Computed values

As4 Mg1 Sn2 Zn1 in I-4, #82, Ga_Sn (site 1 of 2), on 1 of 10 sublattice sites | MS2 (remark: doubtful: it includes the strain energy of another functional's geometry) | substitution energy: 0.31 eV
As1 In8 P7 in Pmmm, #47, P_i×, 32-atom supercell, referenced to the pure elements | r2SCAN+D3(BJ) (remark: doubtful: it includes the strain energy of another functional's geometry) | formation energy: 0.61 eV
Al1 Mg5 Sc6 in Cmmm, #65, V_Sc× (next to 2 Al, 6 Mg and 6 Sc), 36-atom supercell, referenced to the pure elements | r2SCAN | formation energy: 1.85 eV
TiNbAl in P63/mmc, (10-10) surface, 7.9 Å film | r2SCAN | vacuum work function: 4.00 eV
Al2 Cu1 Ni1 Pt2 Ti2 in P-4m2, #115, Ga_Cu, on 1 of 4 sublattice sites | HSE06 | density of states within about 0.4 eV of the Fermi energy: 0.377 states/eV per atom
Cu1 Fe2 Rh3 in P-3m1, #164 | PBEsol | lowest optical phonon frequency at Γ (imaginary shown as negative): 73.40 cm⁻¹
Hf2 S8 Sn1 Zr1 in C2/m, #12, freestanding sheet, 2 layers thick | rVV10 | computed lowest direct bandgap: 1.209 eV
Pt5PdZn4 in P4/mmm, (110) surface, 7.9 Å film | PBEsol | vacuum work function: 5.08 eV
(0 0 1)-oriented Al1 Se8 W4 surface in F-43m, #216, film thickness 5.1 Å | PBEsol | density of states within about 0.2 eV of the Fermi energy: 0.390 states/eV per atom
Al1 Ba1 Pd1 Zn1 in R3m, #160, Pd_Al×, 32-atom supercell, referenced to the pure elements | MS1 (remark: doubtful: it includes the strain energy of another functional's geometry) | formation energy: 0.09 eV
(1 1 0)-oriented anatase-type ZrO2 surface, film thickness 4.2 Å | HSE06@PBE | computed energy gap: 4.70 eV [observed: bulk ZrO2 (monoclinic, P21/c): band gap 5.83 eV (direct)]
TiMo2Si2C5 in R3m, In substituting for Ti, 1 in 4 | PBEsol | density of states within about 0.4 eV of the Fermi energy: 0.366 states/eV per atom
I4 S1 Tl6 in P4/mnc, #128, In_Tl (site 1 of 2), on 1 of 24 sublattice sites | r2SCAN | substitution energy: 0.32 eV
ZrPt2Se5Te in Cm, sheet, 2 layers | HSEsol (remark: doubtful) | E_vac − E_CBM: 4.40 eV
Al2 Co1 Ru1 in Cmmm, #65 | AM05 | atomic volume: 12.3 Å³ per atom
NbS2 in P42/mnm | LDA | density of states within about 0.4 eV of the Fermi energy: 0.580 states/eV per atom
Ba1 Ca1 Pb1 in Pnma, #62, Bi_Pb, on 1 of 8 sublattice sites | vdW-DF-cx (remark: doubtful) | total spin moment per cell: 0.006 μB | maximum site-projected spin moment: 0.001 μB
(0 1 0)-oriented Cd1 S3 Te2 Zn4 surface in Imm2, #44, film thickness 8.1 Å | HSE06 | computed energy gap: 1.83 eV
(1 0 0)-oriented Ni1 S2 surface in Pnnm, #58, film thickness 13.6 Å | LDA | vacuum work function: 5.10 eV
MgMoRh2 in P4/mmm, neutral Rh vacancy, 32-atom cell | PBEsol | density of states within about 0.4 eV of the Fermi energy: 0.681 states/eV per atom
Nb1 Zn5 Zr4 in P4/mmm, #123, V_Zn× (site 2 of 3), 40-atom supercell, referenced to the pure elements | PBEsol | formation energy: 1.72 eV
Ag5 Bi1 Te6 in C2/m, #12, Te_Ag× (site 1 of 3), 36-atom supercell, referenced to the pure elements | r2SCAN | formation energy: 0.18 eV
(0 1 0)-oriented Ca1 Cu1 La1 Ni1 surface in Amm2, #38, film thickness 3.9 Å | PBEsol | γ_surf: 0.93 J m-2
C1 Ti2 in I41/amd, #141, Sn_Ti, on 1 of 16 sublattice sites | HSE06 | density of states within about 0.4 eV of the Fermi energy: 0.347 states/eV per atom